Computed values

monoclinic HfO2 in P21/c, Zr on Hf's site next to a vacancy of O, on the O site with 4 Hf neighbours at a mean 2.20 Å, net spin 0 μB at charge 0 and 1 μB at charge -1 by DD-r2SCAN (remark: such values missed their lab check) => vertical emission energy if radiative (electron capture at charge 0) 0.17 eV, vertical photoionization energy (electron release from charge -1) 1.81 eV